1. Zn5SSe3Te (Cm), neutral F interstitial, 30-atom cell, from the pure elements: PET-MAD-S 1.6+D3(BJ) (machine-learned potential) formation energy -2.30 eV
2. TiAl3N4 (I4/mmm), neutral Al-on-Ti antisite, 40-atom cell, from the pure elements: TPSS (remark: doubtful: it includes the strain energy of another functional's geometry) formation energy -0.25 eV
3. Sn2Pt4YCa (No. 187), neutral platinum vacancy (V_Pt) (next to 1 Ca, 4 Pt, 3 Sn and 3 Y), 32-atom cell, from the pure elements: HSE06 hybrid DFT (remark: doubtful: it includes the strain energy of another functional's geometry) formation energy 1.75 eV
4. Al5InP2As4 (No. 156), neutral phosphorus vacancy (V_P) (site 2 of 2), 48-atom cell, from the pure elements: HSE06 hybrid DFT (remark: doubtful: it includes the strain energy of another functional's geometry) formation energy 4.38 eV
5. Al6CuTa (No. 123), neutral aluminum-on-tantalum antisite defect (Al_Ta), 32-atom cell, from the pure elements: r2SCAN-L (remark: doubtful: it includes the strain energy of another functional's geometry) formation energy 0.75 eV
6. CrOF3 (No. 76), neutral fluorine vacancy (V_F) (site 2 of 3), 40-atom cell, from the pure elements: r2SCAN meta-GGA formation energy 3.05 eV
7. CaSn4Se5 (Immm), neutral Se vacancy (site 1 of 3), 30-atom cell, from the pure elements: r2SCAN meta-GGA formation energy 3.03 eV
8. BiGaSr (No. 62), neutral gallium-on-bismuth antisite defect (Ga_Bi), 24-atom cell, from the pure elements: HSE06 hybrid DFT (remark: doubtful: it includes the strain energy of another functional's geometry) formation energy 1.34 eV
9. Co9V2Ti (No. 123), neutral cobalt vacancy (Vac_Co) (site 1 of 4), 48-atom cell, from the pure elements: DFT-LDA (remark: doubtful: it includes the strain energy of another functional's geometry) formation energy 2.34 eV
10. Al3CoTa2 (No. 194), neutral cobalt vacancy (V_Co), 36-atom cell, from the pure elements: r2SCAN+rVV10 formation energy 2.18 eV
11. CdSb2 (No. 98), neutral interstitial cadmium (Cd_i), 24-atom cell, Cd-rich: DFT (PBEsol) formation energy 0.63 eV
12. LaSc3Al8 (Cm), neutral Sc vacancy (next to 12 Al and 4 Sc), 36-atom cell, from the pure elements: HSE06 hybrid DFT (remark: doubtful: it includes the strain energy of another functional's geometry) formation energy 2.67 eV
13. Ni6TiGe (No. 123), neutral nickel vacancy (V_Ni) (next to 4 Ge and 8 Ni), 32-atom cell, from the pure elements: r2SCAN meta-GGA formation energy 1.09 eV
14. Cd7Se6Te (No. 160), neutral selenium vacancy (V_Se) (site 1 of 6), 42-atom cell, from the pure elements: WC (remark: doubtful: it includes the strain energy of another functional's geometry) formation energy 2.74 eV
15. RuCu4Al5 (Cm), neutral Cu-on-Al antisite (next to 3 Al, 7 Cu and 1 Ru), 30-atom cell, from the pure elements: PET-MAD-S 1.6 (machine-learned potential) formation energy 1.13 eV
16. Ni2ZrLaGe2 (No. 164), neutral germanium vacancy (V_Ge), 24-atom cell, from the pure elements: r2SCAN meta-GGA formation energy 3.18 eV
17. Zn6CdMgO8 (No. 156), neutral cadmium-on-zinc antisite defect (Cd_Zn) (site 2 of 2), 32-atom cell, from the pure elements: HSE06 hybrid DFT (remark: doubtful: it includes the strain energy of another functional's geometry) formation energy 1.45 eV
18. Ga4CoIr3Y2 (No. 115), neutral gallium vacancy (V_Ga) (site 3 of 3), 30-atom cell, from the pure elements: r2SCAN meta-GGA formation energy 2.01 eV
19. Sn3Au5In6Ag (No. 1), neutral tin vacancy (V_Sn) (site 2 of 3), 30-atom cell, from the pure elements: r2SCAN+D3(BJ)-ATM (remark: doubtful: it includes the strain energy of another functional's geometry) formation energy 0.61 eV
20. Al2PdPt2MnTi2 (No. 115), neutral platinum vacancy (V_Pt) (next to 4 Al, 4 Mn and 4 Ti), 32-atom cell, from the pure elements: BEEF-vdW (remark: doubtful: it includes the strain energy of another functional's geometry) formation energy 2.44 eV
21. Zr3Hf3C4N2 (No. 164), neutral hafnium vacancy (V_Hf) (next to 6 C), 36-atom cell, from the pure elements: PET-MAD-S 1.6 (machine-learned potential) formation energy 7.95 eV
22. HfZr3N2 (Cmmm), neutral H interstitial, 24-atom cell, from the pure elements: r2SCAN meta-GGA formation energy -0.60 eV
23. Ga3InTe3S (No. 156), neutral interstitial tellurium (Te_i), 32-atom cell, from the pure elements: r2SCAN meta-GGA (remark: doubtful: it includes the strain energy of another functional's geometry) formation energy 2.17 eV
24. Pt2YBaP2 (No. 164), neutral interstitial phosphorus (P_i), 24-atom cell, from the pure elements: revTPSS (remark: doubtful: it includes the strain energy of another functional's geometry) formation energy 1.47 eV
25. Au5SiSb (No. 123), neutral gold-on-silicon antisite defect (Au_Si), 28-atom cell, from the pure elements: HSE06 hybrid DFT (remark: doubtful: it includes the strain energy of another functional's geometry) formation energy 0.47 eV
26. CdThNAs (No. 166), neutral arsenic vacancy (V_As), 32-atom cell, from the pure elements: r2SCAN+rVV10 (remark: doubtful) formation energy 2.09 eV
27. AlCoFe7Nb3 (No. 156), neutral iron vacancy (V_Fe) (next to 1 Co and 5 Fe), 36-atom cell, from the pure elements: DFT (PBEsol) (remark: not the ground state; doubtful) formation energy 1.84 eV
28. Fe2RhPd9 (P4/mmm), neutral Pd vacancy (site 1 of 4), 48-atom cell, from the pure elements: r2SCAN meta-GGA formation energy 1.52 eV
29. Al2InYN4 (No. 82), neutral indium vacancy (V_In), 40-atom cell, from the pure elements: r2SCAN+rVV10 formation energy 5.51 eV
30. Y3Sc2Al3O12 (Ia-3d), neutral Sc-on-Al antisite, 80-atom cell, from the pure elements: PET-OMat-S (machine-learned potential) formation energy -0.40 eV
31. BaCo2P2O8 (R-3), neutral P-on-Co antisite, 52-atom cell, from the pure elements: r2SCAN meta-GGA formation energy 1.60 eV
32. Al2In2ScN5 (No. 8), neutral indium-on-aluminum antisite defect (In_Al) (site 2 of 2), 30-atom cell, from the pure elements: SOGGA (remark: doubtful: it includes the strain energy of another functional's geometry) formation energy 2.74 eV